{"formula": "Li4SrP2", "sg": "R-3m, no. 166", "xc": "r²SCAN+rVV10 with independent particles and HSE06's gap, at 589 nm", "birefringence at 589 nm, if that lies below the direct gap": 0.271, "refractive index at 589 nm, if that lies below the direct gap": 2.95}
{"formula": "Ba3BeO3Te", "sg": "P63/mmc, no. 194", "xc": "r²SCAN with independent particles and HSE06's gap, at 589 nm", "birefringence at 589 nm, if that lies below the direct gap": 0.081, "refractive index at 589 nm, if that lies below the direct gap": 2.06}